[LDA] P-aurous bromide, Zn atom occupying an Au lattice site (Zn_{Au}), 1/16 substitution (remark: doubtful): net magnetic moment of the simulation cell (spin only) = 0.001 μ_B, maximum site-projected spin moment = 0.000 μ_B
[LAK] ordered Ge2.5Si0.5N4 (Pm), Bi atom occupying a Ge lattice site (Bi_{Ge}) (site 1 of 5), 1/10 substitution: net magnetic moment of the simulation cell (spin only) = 0.990 μ_B, maximum site-projected spin moment = 0.220 μ_B
[PBE] magnesium chromite (I41/amd), Sb atom occupying a Mg lattice site (Sb_{Mg}), 1/4 substitution (remark: doubtful): net magnetic moment of the simulation cell (spin only) = 0.102 μ_B, maximum site-projected spin moment = 3.129 μ_B
[LDA] W3MoS8 (P-6m2), In substituting for W (site 2 of 2), 1 in 12 (remark: doubtful): net magnetic moment of the simulation cell (spin only) = 0.000 μ_B, maximum site-projected spin moment = 0.000 μ_B
[PBEsol+U] lithium magnesium vanadium oxide LiMgVO4 (Cmcm), neutral vanadium vacancy (Vac_{V}), 28-atom host supercell (remark: doubtful): net magnetic moment of the simulation cell (spin only) = 5 μ_B
[r2SCAN+D3(BJ)] ordered Hf1.5Ti1.5N2O3 (Amm2), Cl atom occupying an O lattice site (Cl_{O}) (next to 4 Ti), Cl doping level: 8.33%: net magnetic moment of the simulation cell (spin only) = 1 μ_B, maximum site-projected spin moment = 0.424 μ_B
[r2SCAN] ordered Hf0.75Ti0.25O2 (I-42m), neutral interstitial H atom (H_{i}), 24-atom host supercell: net magnetic moment of the simulation cell (spin only) = 1 μ_B, maximum site-projected spin moment = 0.597 μ_B
[PBE+D3(BJ)] ordered In0.5Ga0.5AlO3 (R3), Pb atom occupying an Al lattice site (Pb_{Al}) (site 2 of 2), 1/8 substitution: net magnetic moment of the simulation cell (spin only) = 0.926 μ_B, maximum site-projected spin moment = 0.409 μ_B
[PBEsol] GaAl4P3As2 (Cm), neutral As vacancy (next to 1 Al and 3 Ga), 30-atom cell (remark: doubtful): net magnetic moment of the simulation cell (spin only) = 0.499 μ_B, maximum site-projected spin moment = 0.058 μ_B
[PBEsol] bismuth oxyselenide (I4/mmm), neutral Bi vacancy (V_{Bi}), 25-atom host supercell (remark: doubtful: the moment doesn't fit the electron count, so bands are partly filled on this k-mesh): net magnetic moment of the simulation cell (spin only) = 1.445 μ_B, maximum site-projected spin moment = 0.159 μ_B
[PW91] magnesium monoxide, neutral interstitial F atom (F_{i}), 54-atom host supercell: net magnetic moment of the simulation cell (spin only) = 1 μ_B, maximum site-projected spin moment = 0.560 μ_B
[optB88-vdW] BaAlBO3F2 (P-62c), La substituting for Ba, 16.7% La (remark: doubtful: the moment doesn't fit the electron count, so bands are partly filled on this k-mesh): net magnetic moment of the simulation cell (spin only) = 0.889 μ_B, maximum site-projected spin moment = 0.739 μ_B
[PBE] GeSi13 (R3m), neutral Si vacancy (V_{Si}) (site 3 of 13), 42-atom host supercell (remark: doubtful): net magnetic moment of the simulation cell (spin only) = 0.120 μ_B, maximum site-projected spin moment = 0.013 μ_B
[PBEsol] wurtzite zinc monoselenide (P63mc), As atom occupying a Se lattice site (As_{Se}), As doping level: 5.56% (remark: doubtful): net magnetic moment of the simulation cell (spin only) = 0.209 μ_B, maximum site-projected spin moment = 0.029 μ_B
[HSE06] Bi2InSbTe6, neutral Bi vacancy (V_{Bi}) (site 1 of 2) in a sheet, 20-atom host supercell (remark: doubtful): net magnetic moment of the simulation cell (spin only) = 0.000 μ_B, maximum site-projected spin moment = 0.000 μ_B
[PBEsol] half-Heusler ScNiSb, neutral Sc self-interstitial (Sc_{i}), 24-atom host supercell (remark: doubtful: the moment doesn't fit the electron count, so bands are partly filled on this k-mesh): net magnetic moment of the simulation cell (spin only) = 0.776 μ_B, maximum site-projected spin moment = 0.137 μ_B
[PBE] cubic SrF2 (Fm-3m), In substituting for Sr, 1 in 8: net magnetic moment of the simulation cell (spin only) = 1 μ_B, maximum site-projected spin moment = 0.408 μ_B
[revTPSS] SnPtS2Te2 (Cm), neutral Pt vacancy (V_{Pt}), 24-atom host supercell (remark: doubtful): net magnetic moment of the simulation cell (spin only) = 0.219 μ_B, maximum site-projected spin moment = 0.058 μ_B
[RPBE] Na6Cl5Br (C2/m), neutral Na vacancy (V_{Na}) (next to 1 Br and 5 Cl), 36-atom host supercell: net magnetic moment of the simulation cell (spin only) = 0.999 μ_B, maximum site-projected spin moment = 0.212 μ_B
[PBE] In2MnFeO6 (P-6m2), Cl substituting for O (next to 1 Fe and 3 In), 4.17% Cl (remark: not the ground state): net magnetic moment of the simulation cell (spin only) = 33.96 μ_B, maximum site-projected spin moment = 3.579 μ_B
[PBEsol] ordered Hg0.25Cd0.75S0.75Se0.25 (P3m1), neutral Cd vacancy (V_{Cd}) (next to 4 S), 32-atom host supercell (remark: doubtful: the moment doesn't fit the electron count, so bands are partly filled on this k-mesh): net magnetic moment of the simulation cell (spin only) = 0.544 μ_B, maximum site-projected spin moment = 0.061 μ_B
[PBEsol] ordered Mg0.25Zn0.75S (P3m1), neutral Zn vacancy (V_{Zn}) (site 1 of 3), 32-atom host supercell (remark: doubtful: the moment doesn't fit the electron count, so bands are partly filled on this k-mesh): net magnetic moment of the simulation cell (spin only) = 1.477 μ_B, maximum site-projected spin moment = 0.183 μ_B
[r2SCAN] ordered Sc0.6Al0.4N (C2/m), neutral Al vacancy (V_{Al}), 30-atom host supercell (remark: doubtful: the moment doesn't fit the electron count, so bands are partly filled on this k-mesh): net magnetic moment of the simulation cell (spin only) = 1.758 μ_B, maximum site-projected spin moment = 0.337 μ_B
[r2SCAN] lutetium scandium tantalum oxide LuScTa2O8 (C2), neutral Ta vacancy (V_{Ta}) (site 2 of 2), 24-atom host supercell: net magnetic moment of the simulation cell (spin only) = 5 μ_B, maximum site-projected spin moment = 1.139 μ_B